Calculated properties

FeIr6Pt (space group P4/mmm, no. 123), Ag substituting for Ir (next to 2 Fe, 8 Ir and 2 Pt), 1 in every 24 substituted | MACE-MPA-0 (machine-learned potential) | ΔE_sub 1.13 eV
BaSrIn2P2 (space group Imma, no. 74) | optB86b-vdW | D(E) averaged from about 0.4 eV below to about 0.4 eV above EF 0.314 states/eV per atom
MoNi2Cu (space group P4/mmm, no. 123) | PBEsol | D(E) averaged from about 0.2 eV below to about 0.2 eV above EF 0.737 states/eV per atom | mean Fermi speed 3.691 10⁵ m/s | Hill-averaged shear modulus GH 89.77 GPa | E_Hill 237.5 GPa | C11 371.0 GPa | C12 107.2 GPa
TaW3S5Se3 (space group Pm, no. 6), Mo substituting for W (next to 2 S and 4 Se), 1 in every 6 substituted | HSE06+D3(BJ) (remark: doubtful: the cells may differ in a second way, such as a distortion that only some of them made, so their differences needn't come from the stated change) | D(E) averaged from about 0.4 eV below to about 0.4 eV above EF 0.110 states/eV per atom
CuI, neutral Cu vacancy in a sheet, 36-atom cell | LDA (remark: doubtful) | electron work function 5.14 eV
Y4CuZn2Ga (space group R-3m), Mg substituting for Zn, 1 in 8 | PBEsol | D(E) averaged from about 0.4 eV below to about 0.4 eV above EF 0.860 states/eV per atom
Y2Rh2Zn (space group C2/c), (010) surface, 10.6 Å film | r2SCAN | specific surface energy 1.48 J/m^2
Ga4TiO8 (space group P-1, no. 2), S substituting for O (next to 3 Ga), 1 in every 16 substituted | r2SCAN | lattice parameter a 3.051 Å | unit cell dimension b 6.548 Å | c lattice constant 8.014 Å | ⟨dNN⟩ (dopant site, 3-fold coordination) 2.207 Å | relative variation of the volume per atom 4.074 %